DFT results

Task: estimate the transition-state theory on rev-vdW-DF2//r²SCAN+rVV10 (no better than guessing on published processes) result for the initial uptake of bis(ethylcyclopentadienyl)ruthenium after the inhibitor methanesulfonic acid (100 Pa; a layer with a one-molecule gap in each cell wherever it stays, which leaves SiOCH with none) on bare Cu(111) versus methylated amorphous SiO2 (a model of SiOCH), with 2.8 Si-CH3 and 1.4 OH per nm² (precursor at 10 Pa) (remark: this method missed its lab check on sticking probabilities; first steps on ideal surfaces, not a film's selectivity; one patch of a glass that a learned potential made; the limits are for a further step that takes 1 s or no time; the slab may have a lower form; this approach missed its lab check on selectivity; uptake on Cu(111) is rough; uptake on SiOCH may be too high).
Answer: lower bound on the orders of magnitude by which uptake is faster on Cu(111) than on SiOCH at 150 °C 1.9 and upper limit of log10(R_Cu(111)/R_SiOCH) for uptake at 150 °C 4.9